Computed values

DFT (LDA) run on Zn3Ta(0001) surface in P6_3/mmc, film thickness 11.1 Å (remark: doubtful: it includes the strain energy of another functional's geometry) finished: surface energy γ = 2.3 J/m²
N12-SX run on SnCaSr, film with its surfaces parallel to the (110) planes, thickness ≈ 11 Å, Pb substituted for the outermost Ca finished: calculated lowest direct bandgap = 0.323 eV
DFT (r2SCAN) run on TaMo8 in I4/mmm, W substituting for Mo (next to 6 Mo and 2 Ta), 1 in 24 finished: lattice constant a = 9.502 Å, c-axis lattice parameter = 3.167 Å, ⟨d⟩ from the doped site to its 8 NNs = 2.742 Å, relative change in volume per atom = 0.056 %
PET-OMAD-S (machine-learned potential) run on TiHf3S4 in Fmm2 finished: volume = 16 Å^3/atom